Simulation summary

## CH<sub>4</sub> adsorbate on a bare m-ZrO<sub>2</sub>(-111) slab, coverage 0.75 per nm², intact
r2SCAN+rVV10 results
shortest bond from adsorbate H to surface Zr: 2.64 angstrom
largest change in d(C–H) from the free to the adsorbed molecule: 0.006 angstrom